Computed values

Q: What does rev-vdW-DF2 give for Al(N(CH3)2)(C2H5) adsorbed on the Al-terminated (110) surface of D0₂₃ ZrAl3?
A: The length of the C–N bond in the adsorbed state is 1.48 Å.